DFT results

Q: What does r2SCAN with HSE06 band edges give for a Mg dopant on a Sc site in scandium sesquisulfide (Fddd, No. 70) (Wyckoff position 16g (0.12, 0.12, 0.38), chemical potential limit giving the lowest defect formation energy)?
A: The formation energy with Fermi level in mid gap is 0.51 eV.

Task: estimate the r2SCAN+rVV10 with HSE06 band edges result for a Mg dopant on a Ho site in ZnHoCsTe3 (Cmcm, No. 63) (remark: further charges may be stable).
Answer: zero phonon line (electron capture at charge 0) 1.79 eV, relaxation energy (electron capture at charge 0) 0.78 eV, mean phonon energy (electron capture at charge 0) 14 meV, lower bound on the Huang Rhys factor (electron capture at charge 0) 57.0, classical barrier to nonradiative capture (electron capture at charge 0) 0.32 eV and emission peak if radiative (electron capture at charge 0) 1.01 eV

Task: estimate the r2SCAN with HSE06 band edges result for Co on Cu's site in delafossite LaCuO2 (R-3m).
Answer: zero phonon line (electron capture at charge +1) 2.62 eV, relaxation energy (electron capture at charge +1) 0.55 eV, mean phonon energy (electron capture at charge +1) 56 meV, lower bound on the Huang Rhys factor (electron capture at charge +1) 9.8, classical barrier to nonradiative capture (electron capture at charge +1) 1.94 eV and emission peak if radiative (electron capture at charge +1) 2.07 eV

Task: estimate the r2SCAN with HSE06 band edges result for a native Ca interstitial in cotunnite-type calcium hydride (Pnma, No. 62) (growth conditions giving the lowest defect formation energy).
Answer: formation energy with Fermi level at valence band top (charge +2) -1.28 eV, formation energy with Fermi level at valence band top (charge +1) 1.64 eV and formation energy with Fermi level at valence band top (charge 0) 4.79 eV

Q: What does r2SCAN give for a (10-11)-oriented surface of Sn3Co2Te3 (R-3, No. 148) (terminated by a half-occupied layer of Sn2Te2, with SnTe2 beneath, from the bulk band edges)?
A: The ionization energy is 4.90 eV.

Task: estimate the r2SCAN+rVV10 result for a (011)-oriented surface of potassium oxopentachlororhenate(V) (Pnma, No. 62) (KCl-terminated, with Cl and O beneath).
Answer: tensile surface stress averaged over directions 0.0 N/m

Q: What does r2SCAN with HSE06 band edges give for a F dopant on an O site in TaLiO2 (P6_3/mmc, No. 194) (growth conditions giving the lowest defect formation energy) (remark: further charges may be stable)?
A: The formation energy with Fermi level in mid gap is 2.67 eV.

Task: estimate the HSE06 result for interstitial Zn in HfSiO4 (I41/amd).
Answer: transition level above valence band (+2/0) 5.39 eV and transition level below conduction band (+2/0) 1.85 eV

Task: estimate the r2SCAN result for a (111)-oriented surface of L12 Au3Cu (Au3Cu-terminated, with Au3Cu beneath).
Answer: work function 5.06 eV

Task: estimate the r2SCAN result for Hf2InC MAX phase (P63/mmc).
Answer: calculated band gap with spin-orbit coupling 0.00 eV
In the lab, it shows a band gap of 0 eV (211 MAX phase, a metal, no gap).

Task: estimate the r2SCAN result for a (100)-oriented surface of dithorium oxide phosphate (Cmce, No. 64) (terminated by 2 O, with Th2O5P2 beneath).
Answer: outer atoms move out from slab middle (O) -0.08 Å

Q: What does r2SCAN give for a (10-1)-oriented surface of double perovskite calcium magnesium tungstate (O-terminated, with O beneath, from the bulk band edges)?
A: The electron affinity is 3.44 eV.

Q: What does r2SCAN+rVV10 with HSE06 band edges give for ordered InAs0.25P0.75 (Amm2, No. 38)?
A: The p type limit above valence band is -0.53 eV and the n type limit below conduction band is -0.88 eV.

Task: estimate the HSE06 result for H at an interstitial site paired with a vacant O site in ordered Hf0.5Zr0.5O2 (Pc, No. 7) (ordered alloy phase) (remark: the atom fills the vacancy).
Answer: net spin moment (charge +1) 0 μB

Task: estimate the r2SCAN result for a (11-20)-oriented surface of Ge3PO4F3 (R3, No. 146) (GeF-terminated, with O beneath, from the bulk band edges).
Answer: ionization energy 7.50 eV

Task: estimate the HSE06 result for La vacancy in hexagonal La2O3 (P-3m1) (remark: the host may rearrange around v_La(0); shallow levels aren't counted).
Answer: highest stable charge 0 e